Computed values

Crystal	Space group	Case	Theory	Result
zinc-blende CdTe	F-43m	-3% uniaxial strain along [111], other dimensions held	Stillinger-Weber (force field)	strain energy 5.115 meV per atom; σ_uniaxial (tensile > 0) -1.604 GPa
rutile GeO2	No. 136	+1.5% biaxial strain parallel to (001)	PET-OMat-S (machine-learned potential)	strain energy 3.869 meV per atom; average in-plane stress (σxx + σyy)/2 (tensile > 0) 4.017 GPa